First-principles data

r2SCAN+rVV10 run on ordered BiIn2.25Ga0.75S6 in Pm finished: effective mass of electrons = 0.48 m₀
DFT-HSE06 run on CrTaF6 in Fm-3m finished: calculated smallest valence-to-conduction band separation at the same k-point = 0.90 eV
DFT-r2SCAN run on LiTlPaS3 in Cmcm finished: Li–S nearest-neighbor distance = 2.39 Å, Pa–S nearest-neighbor distance = 2.74 Å, Tl–S nearest-neighbor distance = 3.21 Å
DFT-r2SCAN run on LaY2Co6 in P6/mmm finished: lanthanum electric field gradient (Vzz) = -6.33 ×10²¹ V/m², ηQ(La) = 0.00, magnitude of e²qQ/h at the La site = 31.5 MHz, highest nuclear quadrupole resonance frequency of lanthanum = 6.76 MHz, yttrium electric field gradient (Vzz) = -4.45 ×10²¹ V/m², ηQ(Y) = 0.00